Computed values

MgS (magnesium monosulfide) (P-43m, no. 215) by r2SCAN -> optical dielectric constant calculated with r2SCAN 3.31; vs expt.: MgS (rock-salt, Fm-3m): electronic permittivity = 5.11
BiNbO4 (bismuth orthoniobate) (P2_13, no. 198) by r2SCAN -> optical dielectric constant calculated with r2SCAN 4.39
Bi2O3 (P42) by r2SCAN -> optical dielectric constant calculated with r2SCAN 3.98
Rb2GeF6 (rubidium hexafluorogermanate) (P4_2/mnm, no. 136) by r2SCAN -> optical dielectric constant calculated with r2SCAN 1.69